Computed values

Ti<sub>5</sub>VGa<sub>6</sub> (Immm) | PET-OMat-S (machine-learned potential) | lowest optical phonon at the zone centre (negative if imaginary) 95.34 cm⁻¹
Sb<sub>6</sub>S<sub>2</sub>Te<sub>7</sub> (C2/m) | PET-MAD-S 1.6+D3(BJ) (machine-learned potential) | lowest optical phonon at the zone centre (negative if imaginary) -37.25 cm⁻¹